Calculated properties

- orthorhombic barium lutetium copper selenide (BaLuCuSe3) (Cmcm, no. 63): r²SCAN+rVV10 electron mass parallel to the a-axis 0.31 m0, b-axis electron effective mass 0.80 m0, electron effective mass along the c axis 0.88 m0
- orthorhombic scandium titanium phosphide (ScTi2P) (Cmcm, no. 63): r²SCAN μ_0M 0.25 T, spin polarization ratio at the Fermi level -17 %
- orthorhombic barium disulfide (Immm, no. 71): r²SCAN + spin-orbit coupling energy separation of the spin-split valence bands 0.00 meV, valence-band linear Rashba/Dresselhaus spin-splitting coefficient 0.00 eV Å, conduction-band spin splitting Δ_c 0.00 meV, spin-splitting coefficient α for conduction electrons 0.00 eV Å
- tetragonal intermetallic LaScIr2Al (I-4m2, no. 119): r²SCAN volume-normalized absorption cross section of a small nanosphere in water (400–700 nm) 13 μm²/μm³, volume-normalized absorption cross section of a small nanosphere in water (700–1350 nm) 6.9 μm²/μm³
- trigonal PdTiTeO6 (P-31c, no. 163): r²SCAN Pugh ratio (K/G) 2.22, longitudinal sound velocity v_L 6.15 km/s, S-wave velocity V_S 3.26 km/s, mean sound velocity v_m 3.65 km/s, Debye temperature T_D 478 K, glass limit of κ_lat 1.4 W/mK
- tetragonal calcium gold phosphide (Ca8AuP5) (I-4, no. 82): r²SCAN stiffness matrix element C11 102 GPa, stiffness matrix element C12 19.6 GPa, stiffness matrix element C13 22.4 GPa, stiffness matrix element C33 112 GPa, stiffness matrix element C44 26.9 GPa, stiffness matrix element C66 20.4 GPa
- rhombohedral palladium gold phosphide (Pd3AuP8) (R-3, no. 148): r²SCAN calculated E_gap 0.00 eV
- trigonal mercury antimonide (HgSb2) (P-3m1, no. 164): r²SCAN+rVV10 calculated fundamental gap including spin–orbit effects 0.00 eV
- tetragonal lanthanum chromium nitride (La3CrN5) (I4/mcm, no. 140): r²SCAN n(N 2p) per atom summed over filled states 3.9, normalized first moment of the occupied N 2p projected density of states about the VBM -2.66 eV
- monoclinic silver copper fluoride (Ag2Cu4F9) (C2/c, no. 15): r²SCAN average volume per atom 13.1 Å3/atom
- tetragonal intermetallic MgTi2V (P4/mmm, no. 123): r²SCAN n(Ti 3d) per atom summed over filled states 3.0, occupied Ti 3d band center relative to the Fermi level -1.38 eV, n(V 3d) per atom summed over filled states 4.0, occupied V 3d band center relative to the Fermi level -1.51 eV
- monoclinic rubidium potassium plutonium oxide (Rb3K2PuO6) (C2/m, no. 12): r²SCAN+U net magnetization 0.08 μB per atom
- Cr2Ti6O15 (P-1): r²SCAN+U average volume per atom 10.4 Å3/atom
- tetragonal lanthanum palladium aluminum silicide (LaPd2Al4Si) (P4/nmm, no. 129): r²SCAN n(Al 3p) per atom summed over filled states 2.0, occupied Al 3p band center relative to the Fermi level -3.42 eV, n(Si 3p) per atom summed over filled states 3.0, occupied Si 3p band center relative to the Fermi level -2.99 eV
- monoclinic ordered Sn0.5Ge0.5I2 (P2/m, no. 10): r²SCAN+rVV10 hole density-of-states effective mass 2.4 m0, effective density of states at the valence band edge at room temperature 9.3e+19 cm⁻³, ΔE(VB1–VB2) 0.39 eV
- cubic intermetallic ScTiAl4 (F-43m, no. 216): r²SCAN volume-normalized absorption cross section of a small nanosphere in water (400–700 nm) 12 μm²/μm³, volume-normalized absorption cross section of a small nanosphere in water (700–1350 nm) 3.3 μm²/μm³